| Compound | Case | Theory | Remark | log₁₀ of the uptake-rate ratio of oxidized W to SiO₂ at 150 °C | log₁₀ of the uptake-rate ratio of oxidized W to SiO₂ at 250 °C | log₁₀ of the uptake-rate ratio of oxidized W to SiO₂ at 350 °C |
|---|---|---|---|---|---|---|
| a-WO₃ (4.1 OH/nm², model of W native oxide) vs. a-SiO₂ (4.1 OH/nm²) | initial uptake of bis(cyclopentadienyl)ruthenium with no inhibitor, gas-phase precursor at a pressure of 10 Pa | transition-state theory on r2SCAN+rVV10 (no better than guessing on published processes) | this method missed its lab check on sticking probabilities; first steps on ideal surfaces, not a film's selectivity; one patch of a glass that a learned potential made; the slab has a lower form; this approach missed its lab check on selectivity; uptake on oxidised W is rough | 12.1 | 9.0 | 6.9 |